Calculated properties

DFT (r2SCAN) predicts that LuSiBO5 (P21/c) has a bulk modulus K of 163 GPa.
DFT (r2SCAN) predicts that orthorhombic CaGdLuO4 (Pnma, orthorhombic) has a bulk modulus K of 135 GPa.